First-principles data

Within r2SCAN meta-GGA, Pca2₁ Hf<sub>0.5</sub>Zr<sub>0.5</sub>O<sub>2</sub> with 6.25% Gd on cation sites, compensated by vacancies on 1.56% of O sites ((001) layer strained biaxially by -2%, random alloy modelled by a single Hf<sub>15</sub>Zr<sub>15</sub>Gd<sub>2</sub>O<sub>63</sub> SQS, no domain walls, long axis as 1 and polarization direction as 3, fluorite taken as the nonpolar reference) (remark: not checked against measurements) is found to have a C44 of 88 GPa, a C55 of 87 GPa and a C66 of 130 GPa. layer-doped Pca21 HfO<sub>2</sub> (Al cation fraction 6.25%, adjacent cation planes parallel to the ab plane filled in succession, charge compensated by vacancies on 1.56% of the O sublattice) (zero external stress, Hf<sub>30</sub>Al<sub>2</sub>O<sub>63</sub> periodic cell, one domain, index 1 for the long axis and 3 for the polar axis, pointing along P relative to fluorite) was studied in r2SCAN+rVV10 (remark: not checked against measurements), where its C44 equals 85 GPa, its C55 equals 79 GPa and its C66 equals 126 GPa.